Simulation summary

With ωB97X-D3(BJ), we obtain for gaseous AsF2 (name: arsenic difluoride) an As–F distance (center to ligand) of 1.732 Å and a θ(F–As–F) of 96 degrees.